We ran r²SCAN+rVV10 on wurtzite ZnO with Sr on 33.3% of the cation sites (stress-free, one quasi-random Zn32Sr16O48 cell, uniform polarization reversal through the layered hexagonal structure) (remark: not checked against measurements) and found that its switching barrier Eb is 119.8 meV per formula unit, its energy of the polarization-reversed state with respect to the starting state, for a fixed dopant arrangement is -8.0 meV per formula unit and its switched charge density along c divided by two (Ps) is 67.8 μC cm⁻².

We ran r²SCAN+rVV10 on wurtzite AlN with Ca on 16.7% of the cation sites and Si on 16.7% of the cation sites (stress-free, one quasi-random Al32Ca8Si8N48 cell, lowest unconstrained path found for polarization reversal in 48 formula units) (remark: not checked against measurements) and found that its switching barrier Eb is 65.2 meV per formula unit.